First-principles data

crystal; case; theory; remark; energy of the segregated solute minus that of the solute on a substitutional site in bulk NiSi₂ [eV]
Al substituting for Si at the Σ5 (310)[001] symmetric tilt grain boundary in fluorite NiSi₂; segregation site: most compressed Si, boundary area per solute atom = 0.92 nm²; r²SCAN; not checked against measurements; 0.28